Simulation summary

We ran DFT-r2SCAN on Ta4AlC3 in P63/mmc and found that its density of states within about 0.4 eV of the Fermi energy is 0.294 states/eV per atom.

We ran optB88-vdW on cubic perovskite strontium chromite (remark: doubtful) and found that its density of states within about 0.4 eV of the Fermi energy is 0.523 states/eV per atom.